Computed values

With r2SCAN+rVV10, we obtain for the coincidence interface of Mo(110) with N-terminated WC-type TaN(0001) (matched at 15:14 surface cells, rotated by 0.4°, TaN strained by 1.4% and -0.7%) (remark: not checked against measurements; an idealized interface) a W_sep, cleavage plane in Mo behind its interfacial layer of 6.61 J m⁻².
With r2SCAN+rVV10, we obtain for the coincidence interface of Mo(110) with TiN(001) (domain-matched at 12:10 surface unit cells, 26.2° twist, TiN carrying strains of -1.9% and -4.1%) (remark: not checked against measurements; an idealized interface; the partner is strained, as a thick film wouldn't be) a W_sep, cleavage plane in Mo behind its interfacial layer of 5.65 J m⁻².